W on In's site with added H near the interface of amorphous HfO2 on amorphous In3GaZn2O8, 1.3 Å into the amorphous In3GaZn2O8 from interface 1 by TASK (remark: one site in one model; shallow levels aren't counted; includes a wider rearrangement of the stack; its depth differs with its charge) => most stable defect charge state with the Fermi energy at the amorphous In3GaZn2O8 valence-band edge 4 e, stable charge q with the Fermi energy at the amorphous In3GaZn2O8 conduction-band edge 1 e
oxygen vacancy near the a-Al2O3/a-In3GaZn2O8 interface, site in the amorphous In3GaZn2O8 film, 5.4 Å off interface 1, bonds to 3 indium and 1 zinc by HISS (remark: one site in one model; shallow levels aren't counted; a nearby site is lower; a lower state of another sort isn't counted; a lower structure may be missing) => most stable defect charge state with the Fermi energy at the amorphous In3GaZn2O8 valence-band edge 2 e, stable charge q with the Fermi energy at the amorphous In3GaZn2O8 conduction-band edge 0.00 e